Calculated properties

Q: What does r²SCAN molecular dynamics give for one impact of a neutral 25 eV Ar atom on Si(111) with one chemisorbed chlorine atom on every atop site (θ_i = 0°, b = 1.72 Å from Cl at +2.1 Å and 1.72 Å from Si at 0 Å relative to the top, T_slab = 0 K, depth positive below the host's top atom and negative above) (remark: one trajectory, not a mean)?
A: The kinetic energy of the substrate at t = 1.2 fs is 0.00 eV, the kinetic energy of the substrate at t = 7.1 fs is 0.00 eV, the kinetic energy of the substrate at t = 13 fs is 0.00 eV, the kinetic energy of the substrate at t = 19.1 fs is 0.12 eV, the kinetic energy of the substrate at t = 25.7 fs is 1.22 eV and the kinetic energy of the substrate at t = 32.9 fs is 3.88 eV.

Q: What does r²SCAN molecular dynamics give for one impact of a neutral 50 eV Ar atom on surface-fluorinated monoclinic HfO2(-111) (F areal density 18.3 nm⁻²) (impinging along the normal 0.1 Å from the top atom (F), path 0.08 Å from F raised 1.8 Å above the top and 0.69 Å from Hf at the top, 0 K substrate, depth positive below the host's top atom, negative above) (remark: one trajectory, not a mean)?
A: The kinetic energy of the substrate at t = 63.2 fs is 32.36 eV, the kinetic energy of the substrate at t = 104.9 fs is 9.32 eV, the kinetic energy of the substrate at t = 145.1 fs is 9.09 eV, the kinetic energy of the substrate at t = 187.1 fs is 7.84 eV, the kinetic energy of the substrate at t = 229.1 fs is 7.73 eV and the kinetic energy of the substrate at t = 523.1 fs is 4.19 eV.